Calculated properties

We ran r2SCAN on an O atom (bonded to 1 In, 1 Ga and 2 Zn; 3.56 Å from the defect) at an O vacancy holding one H (charge +1; as H on metal; the missing O was bonded to 2 In and 1 Zn; nearest metals In at 1.9 Å, In at 2.2 Å, Zn at 3.0 Å, Ga at 3.2 Å and In at 3.7 Å) in amorphous In-Ga-Zn-O (In:Ga:Zn = 3:1:1) (remark: not checked against measurements; a learned potential made the glass; includes a lasting rearrangement of the glass; without the cell's charged background, about 0.2 eV higher per unit of positive charge; with the core hole its sign may differ) and found that its initial-state O 1s binding-energy shift (relative to its element's mean in the defect-free film) is 0.83 eV and its initial-state O 1s binding-energy shift (relative to the same atom without the defect) is 0.36 eV. We ran r2SCAN on an O atom (neighbours Zn at 1.97 Å (which has 4 O), Zn at 2.04 Å (3 O), Zn at 2.07 Å (4 O), In at 2.13 Å (5 O); 2.78 Å from the defect) at an O vacancy (charge 0; the missing O was bonded to 1 Ga and 2 Zn; nearest metals Zn at 1.6 Å, Ga at 1.7 Å, Zn at 1.8 Å, Zn at 2.7 Å and Zn at 3.3 Å) in amorphous InGaZnO4 (remark: not checked against measurements; a learned potential made the glass; with the core hole its sign may differ) and found that its initial-state O 1s binding-energy shift (relative to its element's mean in the defect-free film) is 0.60 eV and its initial-state O 1s binding-energy shift (relative to the same atom without the defect) is 0.28 eV. We ran r2SCAN on an O atom (bonded to 2 In and 1 Zn; to 2 In and 2 Zn without the defect; 3.71 Å from the defect) at interstitial H (charge +1; as a hydroxyl; nearest metals Zn at 2.5 Å, Zn at 2.6 Å, In at 2.6 Å, In at 2.6 Å and In at 2.8 Å) in amorphous In-Ga-Zn-O (In:Ga:Zn = 5:1:6) (remark: not checked against measurements; a learned potential made the glass; without the cell's charged background, about 0.2 eV higher per unit of positive charge; with the core hole its sign may differ) and found that its initial-state O 1s binding-energy shift (relative to its element's mean in the defect-free film) is -0.43 eV and its initial-state O 1s binding-energy shift (relative to the same atom without the defect) is -0.05 eV. When an O atom (bonded to 2 Ga and 1 Zn; 3.23 Å from the defect) at interstitial H (charge -1; as H on metal; nearest metals Zn at 1.6 Å, Ga at 1.8 Å, Zn at 2.8 Å, Zn at 2.9 Å and Ga at 2.9 Å) in amorphous In-Ga-Zn-O (In:Ga:Zn = 1:3:2) is calculated with r2SCAN (remark: not checked against measurements; a learned potential made the glass; usually not the lowest form at this charge; without the cell's charged background, about 0.2 eV higher per unit of positive charge; with the core hole its sign may differ), the initial-state O 1s binding-energy shift (relative to its element's mean in the defect-free film) is -0.12 eV and the initial-state O 1s binding-energy shift (relative to the same atom without the defect) is -0.07 eV. We ran r2SCAN on an O atom (bonded to 1 In and 3 Zn; 2.53 Å from the defect) at interstitial H (charge -1; as H on metal; nearest metals Zn at 1.7 Å, Zn at 1.7 Å, Zn at 1.8 Å, Zn at 2.8 Å and In at 3.2 Å) in amorphous indium-zinc oxide (1:2 In:Zn) (remark: not checked against measurements; a learned potential made the glass; it may ionize in a larger cell; usually not the lowest form at this charge; without the cell's charged background, about 0.2 eV higher per unit of positive charge; with the core hole its sign may differ) and found that its initial-state O 1s binding-energy shift (relative to its element's mean in the defect-free film) is -0.13 eV and its initial-state O 1s binding-energy shift (relative to the same atom without the defect) is -0.22 eV. When an O atom (bonded to 4 In; 2.77 Å from the defect) at an O vacancy (charge +2; the missing O was bonded to 2 In, 1 Ga and 1 Zn; nearest metals Zn at 1.9 Å, In at 2.3 Å, In at 2.5 Å, Ga at 2.5 Å and Ga at 3.6 Å) in amorphous In-Ga-Zn-O (In:Ga:Zn = 10:1:1) is calculated with r2SCAN (remark: not checked against measurements; a learned potential made the glass; without the cell's charged background, about 0.2 eV higher per unit of positive charge; with the core hole its sign may differ), the initial-state O 1s binding-energy shift (relative to its element's mean in the defect-free film) is 0.71 eV and the initial-state O 1s binding-energy shift (relative to the same atom without the defect) is 0.23 eV. When an O atom (bonded to 2 In and 1 Zn; 2.57 Å from the defect) at interstitial H (charge -1; as H on metal; nearest metals Ga at 1.6 Å, In at 2.5 Å, Zn at 3.3 Å, Zn at 3.3 Å and In at 3.3 Å) in amorphous In-Ga-Zn-O (In:Ga:Zn = 2:2:1) is calculated with r2SCAN (remark: not checked against measurements; a learned potential made the glass; usually not the lowest form at this charge; without the cell's charged background, about 0.2 eV higher per unit of positive charge; with the core hole its sign may differ), the initial-state O 1s binding-energy shift (relative to its element's mean in the defect-free film) is -0.41 eV and the initial-state O 1s binding-energy shift (relative to the same atom without the defect) is -0.30 eV. When an O atom (bonded to 2 Ga and 2 Zn; 2.40 Å from the defect) at an O vacancy holding one H (charge +1; as H on metal; the missing O was bonded to 3 Ga; nearest metals Ga at 1.8 Å, Ga at 2.0 Å, Ga at 2.2 Å, Ga at 3.1 Å and Zn at 3.1 Å) in amorphous In-Ga-Zn-O (In:Ga:Zn = 1:4:1) is calculated with r2SCAN (remark: not checked against measurements; a learned potential made the glass; without the cell's charged background, about 0.2 eV higher per unit of positive charge; with the core hole its sign may differ), the initial-state O 1s binding-energy shift (relative to its element's mean in the defect-free film) is 0.65 eV and the initial-state O 1s binding-energy shift (relative to the same atom without the defect) is 0.36 eV. When an O atom (bonded to 1 In, 1 Ga and 2 Zn; 2.63 Å from the defect) at an O vacancy (charge 0; the missing O was bonded to 1 Ga and 3 Zn; nearest metals Zn at 1.5 Å, Ga at 1.5 Å, Zn at 2.0 Å, Zn at 2.3 Å and Zn at 3.4 Å) in amorphous In-Ga-Zn oxide (In:Ga:Zn = 1:3:6) is calculated with r2SCAN (remark: not checked against measurements; a learned potential made the glass; with the core hole its sign may differ), the initial-state O 1s binding-energy shift (relative to its element's mean in the defect-free film) is 0.26 eV and the initial-state O 1s binding-energy shift (relative to the same atom without the defect) is 0.18 eV. We ran r2SCAN on an O atom (bonded to 3 In and 1 Zn; 2.73 Å from the defect) at interstitial H (charge -1; as H on metal; nearest metals Zn at 1.8 Å, In at 1.9 Å, Ga at 2.9 Å, Zn at 3.1 Å and In at 3.1 Å) in amorphous In-Ga-Zn oxide (In:Ga:Zn = 3:2:1) (remark: not checked against measurements; a learned potential made the glass; usually not the lowest form at this charge; without the cell's charged background, about 0.2 eV higher per unit of positive charge; with the core hole its sign may differ) and found that its initial-state O 1s binding-energy shift (relative to its element's mean in the defect-free film) is -0.36 eV and its initial-state O 1s binding-energy shift (relative to the same atom without the defect) is -0.27 eV. When an O atom (bonded to 1 In and 2 Zn; to 2 In and 2 Zn without the defect; 3.64 Å from the defect) at interstitial H (charge +1; as a hydroxyl; nearest metals In at 2.6 Å, In at 2.7 Å, Zn at 2.7 Å, Zn at 2.8 Å and Zn at 3.0 Å) in amorphous In-Ga-Zn oxide (In:Ga:Zn = 2:1:2) is calculated with r2SCAN (remark: not checked against measurements; a learned potential made the glass; without the cell's charged background, about 0.2 eV higher per unit of positive charge; with the core hole its sign may differ), the initial-state O 1s binding-energy shift (relative to its element's mean in the defect-free film) is -0.57 eV and the initial-state O 1s binding-energy shift (relative to the same atom without the defect) is -0.36 eV. When an O atom (bonded to 3 Ga; 2.16 Å from the defect) at an O vacancy holding one H (charge +1; as H on metal; the missing O was bonded to 3 Ga; nearest metals Ga at 1.8 Å, Ga at 2.0 Å, Ga at 2.3 Å, Ga at 3.1 Å and Ga at 3.2 Å) in amorphous Ga2O3 is calculated with r2SCAN (remark: not checked against measurements; a learned potential made the glass; without the cell's charged background, about 0.2 eV higher per unit of positive charge; with the core hole its sign may differ), the initial-state O 1s binding-energy shift (relative to its element's mean in the defect-free film) is 0.23 eV and the initial-state O 1s binding-energy shift (relative to the same atom without the defect) is -0.06 eV. We ran r2SCAN on an O atom (bonded to 2 In and 2 Ga; to 2 In and 1 Ga without the defect; 3.44 Å from the defect) at an O vacancy holding one H (charge -1; as H on metal; the missing O was bonded to 1 In and 2 Ga; nearest metals In at 1.5 Å, Ga at 1.7 Å, Ga at 2.7 Å, Ga at 3.5 Å and In at 3.7 Å) in amorphous indium-gallium oxide (1:1 In:Ga) (remark: not checked against measurements; a learned potential made the glass; metals trap two of the electrons, and in HSE06 such forms are almost never as stable as charge +1; without the cell's charged background, about 0.2 eV higher per unit of positive charge; with the core hole its sign may differ) and found that its initial-state O 1s binding-energy shift (relative to its element's mean in the defect-free film) is 0.06 eV and its initial-state O 1s binding-energy shift (relative to the same atom without the defect) is -0.09 eV. We ran r2SCAN on an O atom (neighbours Zn at 1.93 Å (which has 4 O), Zn at 1.94 Å (4 O), Zn at 1.94 Å (4 O), In at 2.16 Å (6 O)) in amorphous In-Ga-Zn oxide (In:Ga:Zn = 1:1:4) (defect-free, quenched sample 2) (remark: not checked against measurements; a learned potential made the glass) and found that its initial-state O 1s binding-energy shift (relative to its element's mean in the defect-free film) is -0.11 eV.